Computed values

Q: What does SevenNet-0 (machine-learned potential) give for Hf6C5N [P-3m1, trigonal]?
A: The frequency of the lowest Γ-point optical mode (negative values denote imaginary frequencies) is 59.90 cm^-1.

Q: What does DFT (r2SCAN) give for Sn2CdO3 [C2/m, monoclinic] (-2.4% [010] uniaxial strain)?
A: The lattice constant a is 10.04 Å, the lattice parameter b is 5.356 Å, the c is 8.571 Å, the density is 6.292 g/cc, the average nearest-neighbor distance is 2.149 Å and the shortest Sn–neighbor distance in the first coordination shell is 2.117 Å.

Q: What does PBE+D3(BJ) give for ordered HfS1.4Se0.6 [P3m1, trigonal]?
A: The mean atomic volume is 22.4 Å3/atom.

Task: estimate the DFT (r2SCAN) result for 2H-AlP (-1.2% isotropic strain within the (11-20) plane) (remark: without LO-TO splitting).
Answer: highest optical phonon frequency at Γ 447 cm^-1

Task: estimate the MACE-MPA-0 (machine-learned potential) result for CuInO [Cmme, orthorhombic].
Answer: mean atomic volume 17.7 Å3/atom

Q: What does SevenNet-l3i5+D3(BJ) (machine-learned potential) give for Na2GeO2 [P212121] (on the lattice of Na2SnO2)?
A: The isotropic shear modulus μ (Hill approximation) is 20.80 GPa, the polycrystalline Young's modulus (Hill) is 49.13 GPa, the Poisson's ratio (Voigt–Reuss–Hill average) is 0.181, the longitudinal wave velocity of the polycrystalline aggregate is 4.156 km/s, the vt (polycrystal) is 2.593 km/s and the ΘD (elastic) is 336.4 K.

Task: estimate the DFT (PBEsol) result for WMo [Amm2] (+0.75% uniaxial strain along [010]).
Answer: lattice constant a 4.436 Å, lattice parameter b 3.165 Å, c 13.30 Å, density 14.93 g/cc, average nearest-neighbor distance 2.720 Å and shortest W–neighbor distance in the first coordination shell 2.718 Å

Task: estimate the DFT (r2SCAN) result for ScNbO4 [P-4m2].
Answer: formation energy -3.23 eV atom⁻¹

Q: What does PET-OMAD-S (machine-learned potential) give for ordered Nb0.5Ta0.5C [R3m, rhombohedral]?
A: The frequency of the lowest Γ-point optical mode (negative values denote imaginary frequencies) is 101.9 cm^-1.

Task: estimate the PBE+D3(BJ) result for NbMoS4 [R3m].
Answer: density 4.970 g/cc, average nearest-neighbor distance 2.431 Å, lattice constant a 3.228 Å, c 35.23 Å and mean distance between the niobium site and the 6 closest atoms 2.449 Å

Q: What does r²SCANh give for Cd2MgSSe2 [P-3m1, trigonal] (at the lattice parameters of MgPb2SSe2)?
A: The computed band-gap energy is 1.19 eV.

Q: What does DFT (PBE) give for ordered Si1.5Sn0.5C [P3m1, trigonal] (+1.2% isotropic strain within the (0001) plane)?
A: The mean atomic volume is 16.4 Å3/atom.

Q: What does revTPSS give for Si2CGe [Pmn21]?
A: The DOS within ~0.2 eV of EF is 0.146 states/eV per atom.

Task: estimate the DFT (PBEsol) result for GaInScN3 [P3m1, trigonal] (remark: without LO-TO splitting).
Answer: highest optical phonon frequency at Γ 617 cm^-1

Q: What does DFT (PBE) give for BiLi7O6 [R3, rhombohedral]?
A: The computed band-gap energy is 2.26 eV.

Task: estimate the GFN1-xTB (tight binding) result for zinc-blende Sn0.5Ge0.5 (+1.5% isotropic strain within the (001) plane).
Answer: mean atomic volume 28.6 Å3/atom